DFT results

Formula & Symmetry & Functional & Remark & Bulk modulus [GPa] \\
\hline
Pb$_7$SnTe$_8$ & P4/mmm & PET-OMat-S (machine-learned potential) & - & 37 \\
MgYCu$_2$ & P6$_3$/mmc & PET-OMAD-S (machine-learned potential) & - & 74 \\
BaRhAu$_2$ & R-3m & MACE-MPA-0 (machine-learned potential) & - & 55 \\
Hg3Al3S3I2Br & P31m & optB88-vdW & - & 21 \\
Y$_5$Ge & C2/m & PET-OMat-S (machine-learned potential) & doubtful & 39 \\
BaZnOSe & P3m1 & PET-MAD-S 1.6 (machine-learned potential) & - & 56 \\
HfTiTaSn & P4mm & PET-OMat-S (machine-learned potential) & - & 125 \\
In$_6$AsSb$_5$ & Pmm2 & PET-MAD-S 1.6 (machine-learned potential) & - & 45 \\
YAgAs & P6$_3$/mmc & MACE-MPA-0 (machine-learned potential) & - & 82 \\
MgY$_3$O & Pm-3m & MACE-MPA-0 (machine-learned potential) & - & 73 \\
ordered Mg$_{0.5}$Hg$_{0.5}$SnTe$_2$ & P2/m & PET-OMAD-S (machine-learned potential) & - & 48 \\
BeHg$_3$SeTe$_3$ & R3m & PET-OMat-S (machine-learned potential) & - & 39 \\